First-principles data

An O atom (bonded to 1 In and 2 Ga; 3.55 Å from the defect) at interstitial H (charge -1; as a hydroxyl; nearest metals Zn at 2.4 Å, Zn at 2.5 Å, Ga at 2.8 Å, Ga at 2.9 Å and Zn at 2.9 Å) in amorphous In-Ga-Zn oxide (In:Ga:Zn = 1:3:6) was studied in LAK on r2SCAN geometries (remark: such values missed their lab check; a learned potential made the glass; it may ionize in a larger cell; metals trap two of the electrons, and in HSE06 such forms are almost never as stable as charge +1), where its NQCC C_Q for ¹⁷O equals 5.89 MHz.

An O atom (bonded to 1 In, 1 Ga and 2 Zn at 1.83 to 2.14 Å) in amorphous InGaZnO4 (defect-free, quenched sample 5) was studied in DFT (r2SCAN) (remark: such values missed their lab check; a learned potential made the glass), where its NQCC C_Q for ¹⁷O equals -2.99 MHz and its electric field gradient asymmetry parameter equals 0.28.

Within DFT (r2SCAN), an O atom (bonded to 3 Ga; 3.14 Å from the defect) at an O vacancy (charge 0; the missing O was bonded to 3 Ga; nearest metals Ga at 1.3 Å, Ga at 1.8 Å, Ga at 1.9 Å, Ga at 3.2 Å and Ga at 3.4 Å) in a-Ga2O3 (remark: such values missed their lab check; a learned potential made the glass; includes a lasting rearrangement of the glass) is found to have a NQCC C_Q for ¹⁷O of 5.44 MHz and an electric field gradient asymmetry parameter of 0.16.

Within r2SCAN with semicore states, an O atom (bonded to 1 Ga and 2 Zn at 1.78 to 1.93 Å) in amorphous indium gallium zinc oxide with an atomic ratio of In:Ga:Zn = 1:1:4 (no defects, quench #4) (remark: such values missed their lab check; a learned potential made the glass) is found to have a NQCC C_Q for ¹⁷O of 4.85 MHz.

An O atom (bonded to 2 In and 1 Zn; to 3 In and 1 Zn without the defect; 2.82 Å from the defect) at an O vacancy holding one H (charge +1; as H on metal; the missing O was bonded to 3 In and 1 Zn; nearest metals Zn at 1.8 Å, In at 2.1 Å, In at 2.5 Å, In at 2.6 Å and Zn at 3.6 Å) in amorphous indium gallium zinc oxide with an atomic ratio of In:Ga:Zn = 3:1:2 was studied in DFT (r2SCAN) (remark: such values missed their lab check; a learned potential made the glass), where its NQCC C_Q for ¹⁷O equals 4.91 MHz and its electric field gradient asymmetry parameter equals 0.34.

Within DFT (r2SCAN), an O atom (bonded to 1 In and 3 Zn; 3.52 Å from the defect) at an O vacancy holding one H (charge -1; as H on metal; the missing O was bonded to 1 In and 3 Zn; nearest metals In at 1.4 Å, Zn at 1.8 Å, Zn at 2.1 Å, Zn at 2.7 Å and Zn at 3.3 Å) in non-crystalline In-Zn oxide of metal composition In:Zn = 1:3 (remark: such values missed their lab check; a learned potential made the glass; it may ionize in a larger cell; metals trap two of the electrons, and in HSE06 such forms are almost never as stable as charge +1; the sign means little, as η is near 1) is found to have a NQCC C_Q for ¹⁷O of -2.29 MHz and an electric field gradient asymmetry parameter of 0.96.

An O atom (bonded to 3 In; 3.49 Å from the defect) at interstitial H (charge +1; as a hydroxyl; nearest metals Ga at 2.4 Å, In at 2.6 Å, In at 2.6 Å, In at 2.9 Å and In at 3.2 Å) in amorphous In-Ga oxide (In:Ga = 1:1) was studied in HSE06 on r2SCAN geometries (remark: such values missed their lab check; a learned potential made the glass), where its NQCC C_Q for ¹⁷O equals 5.02 MHz.

An O atom (bonded to 3 Ga and 1 Zn; 2.89 Å from the defect) at an O vacancy holding two H (charge +2; as one H on metal and a hydroxyl; the missing O was bonded to 1 Ga and 3 Zn; nearest metals Ga at 1.7 Å, Zn at 2.1 Å, Zn at 2.2 Å, Zn at 2.7 Å and Ga at 3.0 Å) in amorphous indium gallium zinc oxide with an atomic ratio of In:Ga:Zn = 1:3:2 was studied in HSE06 on r2SCAN geometries (remark: such values missed their lab check; a learned potential made the glass; includes a lasting rearrangement of the glass; the sign means little, as η is near 1), where its NQCC C_Q for ¹⁷O equals -2.91 MHz.